1. HfN (space group Fm-3m, cubic), Mn diffusion by exchange with a vacancy, substituting for N, as a complex with a vacant N site: optB86b-vdW on r2SCAN geometries (remark: the same calculation in r2SCAN missed its lab check) diffusion activation energy at constant vacancy concentration 2.36 eV
2. amorphous Al2O3 with 7.2 OH per nm², reaction O-H* + Ru(EtCp)(dmpd) → O-Ru(dmpd)* + EtCpH (Ru(EtCp)(dmpd) = (2,4-dimethylpentadienyl)(ethylcyclopentadienyl)ruthenium), 1.11 nm² cell: r2SCAN+rVV10 (remark: one patch of a glass that a learned potential made; the slab has a lower form) Ru–O bond length of the newly formed bond in the product 1.86 Å
3. gaseous SnMe3(NSi2H6), name: (disilylamido)trimethyltin: binary-encounter-Bethe (BEB) theory on Hartree-Fock orbitals with an ωB97M-V threshold (remark: not checked against measurements) electron collisional ionisation rate coefficient in a Maxwellian plasma with kT_e = 2 eV 5.1e-16 m³/s, electron collisional ionisation rate coefficient in a Maxwellian plasma with kT_e = 3 eV 4.3e-15 m³/s, electron collisional ionisation rate coefficient in a Maxwellian plasma with kT_e = 5 eV 2.9e-14 m³/s, electron collisional ionisation rate coefficient in a Maxwellian plasma with kT_e = 10 eV 1.6e-13 m³/s
4. gas-phase abstraction CuCl + H → Cu + HCl: CCSD(T)//ωB97X-D3(BJ) (remark: the same calculation in ωB97M-V missed its lab check on transition metals' reaction enthalpies) molar reaction enthalpy ΔrH at T = 298 K -62.8 kJ/mol
5. amorphous Ga-Zn mixed oxide with a molar Ga-to-Zn ratio of 5:1, Ga atom (bonded to 4 O at 1.81 to 1.89 Å), no defects, quench #1: HSE06 on r2SCAN geometries (remark: such values missed their lab check; a learned potential made the glass) nuclear quadrupole coupling constant C_Q of ⁷¹Ga 23.4 MHz
6. Cl-for-Si substitution at the Σ5 (310)[001] STGB of fluorite CoSi2, substitutional at a Si site 1.2 Å from the GB plane, one solute per 0.89 nm²: r2SCAN (remark: not checked against measurements) energy change on moving the solute from a substitutional site in bulk CoSi2 to the segregation site -0.61 eV
7. reaction of adsorbed Mo(NH)Br with adsorbed H to produce adsorbed Mo(NH) and HBr on the Mo/N-terminated (001) surface of β-Mo2N: RPBE//rev-vdW-DF2 (remark: probably too high; only an estimate, as no saddle converged) energy barrier measured from the isolated adsorbed reactants 2.82 eV
8. gaseous SiH2(OH2), name: aquadihydridosilicon: binary-encounter-Bethe (BEB) theory on Hartree-Fock orbitals with an ωB97M-V threshold (remark: not checked against measurements) electron collisional ionisation rate coefficient in a Maxwellian plasma with kT_e = 2 eV 7.3e-16 m³/s, electron collisional ionisation rate coefficient in a Maxwellian plasma with kT_e = 3 eV 3.9e-15 m³/s, electron collisional ionisation rate coefficient in a Maxwellian plasma with kT_e = 5 eV 1.8e-14 m³/s, electron collisional ionisation rate coefficient in a Maxwellian plasma with kT_e = 10 eV 6.8e-14 m³/s
9. decomposition of adsorbed CHCHCCC to adsorbed CHCHC and adsorbed C2 on Ni/Si-terminated NiSi(111): RPBE//rev-vdW-DF2 (remark: the surface itself rearranges) activation energy from the adsorbed reactant 1.75 eV
10. amorphous SiO2 with 4.1 OH per nm², reaction O-H* + MoO2Cl2 → O-MoO2Cl* + HCl at a full inhibitor layer of trimethoxy(propyl)silane (bound by Si(nPr)(OMe)3 + H* → SiC5H13O2* + CH4O; 2.8 per nm²), less one molecule per cell,, 1.45 nm² cell, gas at 10 Pa: transition-state theory on ωB97M-V//r2SCAN+rVV10 (remark: not checked against measurements; one patch of a glass that a learned potential made; the slab has a lower form; with estimated vibrations) Arrhenius activation energy of the reaction from the adsorbed state at 400 °C 0.92 eV, log10[k(400 °C)/s⁻¹] for the adsorbed precursor state reacting 6.4, decadic logarithm of the reverse reaction rate constant, k in s⁻¹, at 400 °C 7.3, Arrhenius activation energy for desorption of the gaseous product at 400 °C 0.32 eV, common logarithm of k_des in s⁻¹ for the volatile product at 400 °C 12.9, log10 of the reaction probability per surface collision at 400 °C -4.8
11. the gas-phase dissociative electron attachment e⁻ + InCl(OH)2 → In(OH)2⁻ + Cl: CCSD(T)//ωB97X-D3(BJ) (remark: not checked against measurements) thermochemical reaction threshold ΔE(0 K) 1.32 eV
12. bare Ru(0001), C atom (bonded to 2 F and C, and to Ru of the surface; C-F 1.35 to 1.48 Å, C-C 1.50 Å, C-surface Ru 2.10 Å) of intact adsorbed hexafluorobutadiene, coverage 0.99 per nm²: RPBE ΔSCF on r2SCAN+rVV10 geometries (remark: not checked against measurements) C 1s core-electron binding energy shift (ΔCEBE) from C attached to 2 F and another C in an isolated C4F6 molecule, with the adsorbate-free slab's work function added -3.74 eV
13. hydroxylated m-ZrO2(-111) at a bridging OH coverage of 4.5 nm⁻², C atom (bonded to 2 C and O) of intact adsorbed hexafluoroacetylacetone (enol), coverage 0.75 × 10¹⁴ cm⁻²: PBEsol ΔSCF on r2SCAN+rVV10 geometries (remark: its lab check passed, but had no case like this; at best metastable, as a reacted form is lower; a bond of the surface opens) EB(C 1s) (adsorbate-free surface E_vac = 0, calibrated to one experimental line) 291.87 eV
14. pristine Cu(111), (cyclopentadienyl)tris(dimethylamido)hafnium adsorbed on a full inhibitor layer of acetic acid (bound by AcOH → C2H3O2* + ½ H2; 6.7 per nm²), slab cell with a surface area of 1.48 nm²: r2SCAN+rVV10 (remark: not checked against measurements) adsorption energy of the intact molecule, negative when bound -0.56 eV
15. one Ta atom on substrate-free monolayer 1H-MoS2 with an isolated O_S point defect in the top S sublayer: HSE06+rVV10 on r2SCAN+rVV10 geometries (remark: the same calculation in r2SCAN+rVV10 missed its lab check) ETS − E_free atom for penetration through the sheet -2.10 eV, energy difference between the penetration transition state and an adatom on the pristine sheet, positive if the transition state is higher 0.83 eV
16. an O vacancy holding one H in amorphous InGaZnO4 (cooled at 3 K/ps), charge -1, with H bonded to Zn at 1.65 Å, Ga at 1.65 Å, and 2.58 Å from the nearest O: r2SCAN (remark: a learned potential made the glass; this method's wavenumbers just missed their lab check) highest harmonic vibrational frequency of H 1914 cm⁻¹, q_Bader(H) -0.46 e